With r²SCAN with spin–orbit coupling, we obtain for electron transport in ScNiSi$_{3}$ in Cmmm, orthorhombic (remark: The undoped crystal's own electrons and holes change the coefficient by 10 μV/K or more up to 10²¹ per cm³ at 300 K, up to 10²¹ at 600 K and up to 10²¹ at 900 K, and the second set's often at heavier doping and lower temperature too. Those values, of which some even have their sign reversed, hang on the overlap, and on giving electrons and holes the same relaxation time) a S (300 K, doping 1e+18 cm⁻³) of 2 uV/K, a S (300 K, doping 1e+19 cm⁻³) of 2 uV/K, a S (300 K, doping 1e+20 cm⁻³) of 2 uV/K and a S (300 K, doping 1e+21 cm⁻³) of 4 uV/K.

With HSE06 with spin–orbit coupling, we obtain for electron transport in LaBi$_{3}$S$_{6}$ in P2$_{1}$/m, monoclinic a S (300 K, doping 1e+21 cm⁻³) of -7 uV/K.